Crystal & Space group & System & Method & Remark & Result \\
\hline
rhombohedral ordered CdIn$_{0.5}$Ga$_{1.5}$O$_4$ & R$\bar{3}$m, #166 & - & GGA-PBEsol & without LO-TO splitting & ω$_{max}$(Γ) 656 cm⁻¹ \\
monoclinic MgPb$_2$SnS$_4$ & P2/m, #10 & - & PET-OMat-S (machine-learned potential) & without LO-TO splitting & ω$_{max}$(Γ) 241 cm⁻¹ \\
B1 zirconium carbide & - & - & r²SCAN & - & near-Fermi-level density of states (DOS, window half-width ≈ 0.4 eV) 0.136 states/eV per atom \\
chalcopyrite CdSnAs2 & I-42d & - & HSE & - & cell volume per atom 28.4 A^3/atom \\
trigonal PtNiSi & P3m1, #156 & +2.4% uniaxial strain parallel to [1$\bar{1}$00] & GGA-PBEsol & - & cell volume per atom 13.2 A^3/atom \\
tetragonal ordered Hf$_{0.5}$Ti$_{0.5}$Sn & P4/mmm, #123 & - & r²SCAN+rVV10 & - & cell volume per atom 20.4 A^3/atom \\
monoclinic ordered Sn$_{0.5}$Ge$_{0.5}$Se$_2$ & C2/m, #12 & +0.75% isotropic strain within the (100) plane & r²SCAN+D3(BJ) & - & lattice parameter a 13.83 angstrom; b-axis lattice constant 3.745 angstrom; cell length c 6.490 angstrom; crystallographic density D$_x$ 5.657 g/cm³; average distance from each atom to its closest neighbor 2.602 angstrom; minimum first-shell distance around Se 2.570 angstrom \\
cubic ScIrCoGa & F$\bar{4}$3m, #216 & - & GGA-PBEsol & - & incompressibility 188 GPa \\
tetragonal Ta$_4$N$_3$ & I4/mmm, #139 & +1.6% uniaxial strain parallel to [001] & GGA-PBEsol & - & near-Fermi-level density of states (DOS, window half-width ≈ 0.2 eV) 0.329 states/eV per atom; strain energy E$_s$ 5.471 meV/atom; σ (uniaxial, tension positive) 9.170 GPa \\
ZrAgAl & P-6m2 & - & r²SCAN & - & frequency of the lowest Γ-point optical mode (negative values denote imaginary frequencies) 109.2 cm⁻¹ \\
orthorhombic ordered Ge$_{0.5}$Si$_{4.5}$C & Pmm2, #25 & - & PET-MAD-S 1.6 (machine-learned potential) & - & frequency of the lowest Γ-point optical mode (negative values denote imaginary frequencies) 87.53 cm⁻¹ \\
Ta$_2$AlC MAX phase & P6$_3$/mmc, #194 & -3% biaxial strain parallel to (11$\bar{2}$0), zero out-of-plane strain & r²SCAN & - & frequency of the lowest Γ-point optical mode (negative values denote imaginary frequencies) 73.56 cm⁻¹ \\
double perovskite K$_2$LiAlH$_6$ & - & +0.8% isotropic strain within the (001) plane & HSEsol & - & theoretical bandgap 3.30 eV \\
Y2Ti2SiGe & Imma & - & vdW-DF-cx & doubtful: it includes the strain energy of another functional's geometry & YTiGe–YTiSi mixing energy (P4/nmm endmembers as reference) 0.323 meV/atom \\
monoclinic antimony pentasulfide (Sb$_2$S$_5$) & C2/c, #15 & - & MACE-MPA-0 (machine-learned potential) & without LO-TO splitting & ω$_{max}$(Γ) 314 cm⁻¹ \\
monoclinic GaAl$_2$As$_2$Sb & Pm, #6 & - & r²SCAN & - & orientationally averaged effective hole mass (harmonic average) 0.206 m_e \\